According to r2SCAN + spin-orbit coupling, electrons in Ca3GeN3 in R-3 (remark: The undoped crystal's own electrons and holes change the coefficient by 10 μV/K or more up to 10¹⁹ per cm³ at 900 K, and the second set's often at heavier doping and lower temperature too. Those values hang on the gap, and on giving electrons and holes the same relaxation time. r2SCAN usually makes a gap too narrow. HSE06 gives these bands a gap of 1.26 eV) has a Seebeck coefficient α for a doping density of 1e+18/cm³ at 300 K of -481 μV/K, a Seebeck coefficient α for a doping density of 1e+19/cm³ at 300 K of -285 μV/K, a Seebeck coefficient α for a doping density of 1e+20/cm³ at 300 K of -112 μV/K and a Seebeck coefficient α for a doping density of 1e+21/cm³ at 300 K of -24 μV/K.

At the r2SCAN+rVV10 level, CsCd4As3 in P4/mmm shows a phonon cutoff frequency of 192 cm^-1, an ωLO,max at Γ of 191 cm^-1, an average phonon wavenumber of 102 cm^-1, a Debye temperature from the mean phonon frequency of 195 K, a widest phononic band gap of 0 cm^-1 and an E_ZPE of 18.9 meV/atom.

According to r2SCAN+rVV10, PbPtBr6 in C2/c (remark: has imaginary modes) has a most negative phonon frequency of -19 cm^-1, a phonon cutoff frequency of 240 cm^-1 and an ωLO,max at Γ of 240 cm^-1.

At the r2SCAN+rVV10 level, ScSb3Te6 in #166 shows a wavenumber shift per unit pressure of the highest-lying mode of 4.7 cm-1/GPa, a −∂ln ν/∂ln V for the topmost phonon mode of 0.60, a min. Grüneisen γ (modes ≥ 50 cm-1) of 0.1 and a bulk modulus (K) of 28 GPa.

At the r2SCAN+U+rVV10 level, Fe2Cs6O5 in #8 shows an energy above the convex hull of 0.0 meV/atom and a density of 5.03 g cm⁻³.

At the r2SCAN+rVV10 level, ZnLiPSe4 in #82 (at T = 300 K) shows a frequency ω at which the normalized cumulative κL of 100 nm grains reaches 50% of 39 cm^-1 and a frequency ω at which the normalized cumulative κL of 100 nm grains reaches 90% of 90 cm^-1.

According to HSE06, SnAg2BaSe2S2 in #5 has a high-frequency dielectric constant ε∞ of 6.21, an index of refraction of 2.49, an optical birefringence of 0.230, a reflectance in the transparent region below the gap of 0.183 and an αel of 31.8 Å³ per formula unit.

At the r2SCAN level, Cr3C2 in #63 shows a dNN(Cr–C) of 1.94 Å.

At the r2SCAN + spin-orbit coupling level, electrons in the conduction band of BaNb2O11As2 in #166 shows a Seebeck coefficient α for a doping density of 1e+18/cm³ at 600 K of -618 μV/K, a Seebeck coefficient α for a doping density of 1e+19/cm³ at 600 K of -420 μV/K, a Seebeck coefficient α for a doping density of 1e+20/cm³ at 600 K of -234 μV/K and a Seebeck coefficient α for a doping density of 1e+21/cm³ at 600 K of -150 μV/K.

According to r2SCAN+U+rVV10, VOBr in Pmmn has a cV(298 K) of 0.426 kJ/(kg K).

According to r2SCAN, Sr6TiRu2O12 in C2/m has a phonon free energy Fph(50 K) of 55 meV/atom, a phonon free energy Fph(100 K) of 53 meV/atom, a phonon free energy Fph(200 K) of 41 meV/atom, a phonon free energy Fph(298 K) of 22 meV/atom, a phonon free energy Fph(600 K) of -78 meV/atom and a phonon free energy Fph(1000 K) of -266 meV/atom.

At the r2SCAN + spin-orbit coupling level, electrons in the conduction band of SeS in #5 shows a peak thermoelectric power factor per relaxation time at 300 K of 13 ×10¹⁰ W/(m K² s), a peak thermoelectric power factor per relaxation time at 600 K of 34 ×10¹⁰ W/(m K² s) and a peak thermoelectric power factor per relaxation time at 900 K of 56 ×10¹⁰ W/(m K² s).